crystal; theory; remark; result
body-centered tetragonal In(001) on top of rhombohedral Y2C(10-14); r²SCAN+rVV10; -; "work of separation 1.78 J/m²; shortest distance across 2.35 Å; contact potential 1.09 eV"
α-Ti3AlC2(0001) on top of tetragonal Ni2B(110); r²SCAN+rVV10; -; "work of separation 4.84 J/m²; shortest distance across 2.33 Å; contact potential 0.00239 eV"
cubic Ge(110) on top of spinel Mg2GeO4(110); r²SCAN+rVV10; -; "work of separation 1.96 J/m²; shortest distance across 1.84 Å; interface dipole -0.509 eV"
TaN(10−11) (ε-TaN type)/Bi(0001) interface; r²SCAN+rVV10; -; "work of separation 1.11 J/m²; work of adhesion (at most twice the metal's surface energy) 0.622 J/m²; contact angle 0 degrees; spacing 1.95 Å"
B-type pentoxide-type Ta2O5(100)/Ni(001) interface; r²SCAN+rVV10; this method failed a lab check: a work of adhesion's change between two substrates; "work of separation 1.43 J/m²; work of adhesion (at most twice the metal's surface energy) 1.43 J/m²; contact angle 121 degrees"
tetragonal AlGaAs2(100) [zincblende (110)] on top of tetragonal BaMoO4(001), fit 2; r²SCAN+rVV10; -; "work of separation 0.796 J/m²; shortest distance across 1.86 Å; interface dipole 1.60 eV"
cubic ZrMo2(110) on top of fcc Au(111); r²SCAN+rVV10; -; "work of separation 3.96 J/m²; shortest distance across 2.71 Å; contact potential -1.29 eV"
δ-NbN(100) on top of tetragonal TaMoN(001); r²SCAN+rVV10; -; "work of separation 3.37 J/m²; shortest distance across 2.25 Å; contact potential 0.507 eV"
tetragonal Ba2HfS4(001) on top of rhombohedral BaGeF6(10-10); r²SCAN+rVV10; -; "work of separation 0.435 J/m²; shortest distance across 2.68 Å; interface dipole -0.348 eV"
Fm-3m Ag(111) on Cmce FeSi2(110), fit 2; r²SCAN+rVV10; this method failed a lab check: work of separation; work of separation 2.29 J/m²
orthorhombic TiGe2(111) on top of fcc Cu(100), fit 3; r²SCAN+rVV10; -; "work of separation 2.71 J/m²; shortest distance across 2.33 Å; contact potential -0.154 eV"
cubic LaPd3(100) on top of rhombohedral NaTlO2(10-14); r²SCAN+rVV10; this method failed a lab check: work of separation; work of separation 2.61 J/m²
cubic Xe(110) on top of zircon-type HfSiO4(100); r²SCAN+rVV10; -; "work of separation 0.227 J/m²; shortest distance across 3.43 Å; interface dipole -0.748 eV"
β-Ta2N(10-10) on top of orthorhombic LiB3O5(100); r²SCAN+rVV10; this method failed a lab check: work of separation; work of separation 1.20 J/m²
hexagonal NbAu2(11-20) on top of trigonal SrMg2As2(10-11); r²SCAN+rVV10; this method failed a lab check: work of separation; work of separation 1.48 J/m²
Fm-3m LaBi(100) on Fm-3m VH2(111); r²SCAN+rVV10; -; "work of separation 1.04 J/m²; shortest distance across 2.35 Å; contact potential -0.702 eV"
D022 NbGa3(112) on top of tetragonal WO3(001), fit 2; r²SCAN+rVV10; this method failed a lab check: work of separation; work of separation 1.33 J/m²
P21/c Pt5Se4(001) on Fm-3m Na2Te(111); r²SCAN+rVV10; this method failed a lab check: work of separation; work of separation 0.540 J/m²
Fddd TiSi2(001) on Fm-3m Au(110), fit 4; r²SCAN+rVV10; -; "work of separation 2.73 J/m²; shortest distance across 2.39 Å; contact potential -1.36 eV"
hexagonal C(0001) on top of cubic BeSe(110); r²SCAN+rVV10; this method failed a lab check: work of separation; work of separation 0.251 J/m²
Fm-3m BaO(100) on P21/c TaON(111); r²SCAN+rVV10; -; "work of separation 0.531 J/m²; shortest distance across 2.77 Å; interface dipole -0.991 eV"
Pa-3 CoS2(100) on I41/amd In2S3(001); r²SCAN+rVV10; this method failed a lab check: work of separation; work of separation 0.632 J/m²
cubic SiC2N4(100) on top of cubic KBr(100); r²SCAN+rVV10; -; "work of separation 0.539 J/m²; shortest distance across 2.32 Å; interface dipole 2.21 eV"
P42/mmc PtS(100) on P-3m1 MgI2(0001); r²SCAN+rVV10; -; "work of separation 0.469 J/m²; shortest distance across 2.74 Å; interface dipole 1.35 eV"